DFT results

LiNi3O4 (space group No. 80); r2SCAN+U; largest atomic moment 1.66 μB; magnetisation 0.17 T; lead of parallel spins over the best other order -16 meV per magnetic atom